Calculated properties

With DFT-HSE06, we obtain for tetragonal Cu<sub>2</sub>GaGe<sub>3</sub> (P-4m2, tetragonal) a density of states within about 0.2 eV of the Fermi level of 0.296 states/eV per atom.

With GAM, we obtain for rhombohedral NaGeCl<sub>3</sub> (R3c, rhombohedral) (+1.5% (0001) biaxial strain) a volume of 30.8 Å³ per atom.

Calculations on Ti3S3Se2Te (R3) (at 2 GPa) with DFT-r2SCAN yield a theoretical band gap of 0.00 eV.

Calculations on rhombohedral ordered Cd<sub>0.75</sub>Zn<sub>0.25</sub>Se<sub>0.25</sub>Te<sub>0.75</sub> (R3m, rhombohedral) (-2.25% (10-10) biaxial strain) with optB88-vdW yield an energy relative to the unstrained cell of 6.562 meV/atom and a mean in-plane stress, positive in tension of -1.400 GPa.